Computed values

compound; case; functional; remark; initial-state chemical shift of the Ga 1s binding energy from its mean in the defect-free film [eV]; initial-state Ga 1s core-level shift (CLS) from the same atom's binding energy in the pristine structure [eV]
amorphous Ga-Zn-O with Ga:Zn = 5:1; "Ga atom (bonded to 5 O; to 4 O without the defect; 2.45 Å from the defect) at interstitial H (charge -1; as a hydroxyl; nearest metals Ga at 2.4 Å, Ga at 2.5 Å, Ga at 2.5 Å, Ga at 2.7 Å and Ga at 2.9 Å)"; DFT (r2SCAN); "not checked against measurements; a learned potential made the glass; metals trap two of the electrons; includes a lasting rearrangement of the glass; without the cell's charged background, about 0.2 eV higher per unit of positive charge; with the core hole its sign may differ"; -0.27; -0.40
amorphous Ga2O3; "Ga atom (bonded to 4 O; 3.10 Å from the defect) at an O vacancy holding one H (charge +1; as H on metal; the missing O was bonded to 3 Ga; nearest metals Ga at 1.8 Å, Ga at 2.2 Å, Ga at 2.3 Å, Ga at 3.1 Å and Ga at 3.6 Å)"; DFT (r2SCAN); "not checked against measurements; a learned potential made the glass; without the cell's charged background, about 0.2 eV higher per unit of positive charge; with the core hole its sign may differ"; 0.03; 0.01